Simulation summary

At the PBE+D3(BJ) level, hexagonal PtMoS2Te2 (space group P-6m2, No. 187) shows a density of 8.154 g/cm³, a mean distance to the nearest neighbour of 2.576 Å, a lattice constant a of 3.474 Å, a lattice constant c of 11.89 Å and a mean distance from the Pt site to its 6 nearest neighbours of 2.444 Å.